DFT results

Calculations on the Σ41 (443)[1-10] symmetric tilt grain boundary in diamond-cubic Si with GGA-PBEsol (remark: not checked against measurements) yield an interfacial work of separation of 2.80 J/m². Calculations on the fcc Cu(111) / 7.5 O atoms per nm² / fcc Cu(111) junction (listed from the bottom up, close-packed rows parallel, the two leads aligned) with GGA-PBEsol (remark: the same calculation in r2SCAN missed its lab check; an idealized interface) yield a minimum work of separation of 1.49 J/m². Calculations on the (10-17) symmetric tilt boundary about the [1-210] axis in hexagonal close-packed Ru with GGA-PBEsol (remark: not checked against measurements) yield an interfacial work of separation of 4.92 J/m². Calculations on the Σ11 (441)/(-2-25)[1-10] asymmetric tilt grain boundary in rock-salt TiN with RPBE (remark: not checked against measurements) yield an interfacial work of separation of 2.51 J/m². Calculations on the WC-type WC (30-32) twin boundary with r²SCAN (remark: not checked against measurements) yield an interfacial work of separation of 4.42 J/m². Calculations on the Σ37 (750)[001] symmetric tilt grain boundary in bcc Nb with GGA-PBEsol (remark: not checked against measurements) yield an interfacial work of separation of 4.01 J/m². With RPBE, we obtain for the (11-24) symmetric tilt boundary about the [1-100] axis in hexagonal close-packed Hf (remark: not checked against measurements; a lower structure may exist; the work of separation may be too high; may not be converged; may depend on the cell's size; the boundary is a wide layer) an interfacial work of separation of 3.19 J/m². Calculations on the (10-11)[1-210] symmetric tilt grain boundary in hcp Os with RPBE (remark: not checked against measurements) yield an interfacial work of separation of 5.80 J/m². Calculations on the Σ3 (11-1)/(-1-15)[1-10] asymmetric tilt grain boundary in fluorite NiSi2 with r²SCAN (remark: not checked against measurements; the cut leaves faces that lie above the crystal's plain ones) yield an interfacial work of separation of 2.46 J/m². Calculations on m-ZrO2 (111) twin boundary with r²SCAN (remark: not checked against measurements) yield an interfacial work of separation of 1.72 J/m². Calculations on the Σ5 (310)[001] symmetric tilt grain boundary in L12 Al3Sc with GGA-PBEsol (remark: not checked against measurements) yield an interfacial work of separation of 2.48 J/m². With RPBE, we obtain for the bcc Mo(110) / 7.1 Si atoms per nm² / bcc Mo(110) junction (listed from the bottom up, close-packed rows parallel) (remark: the same calculation in r2SCAN missed its lab check; an idealized interface; the parted faces rebuild; a lower structure may exist) a minimum work of separation of 4.09 J/m².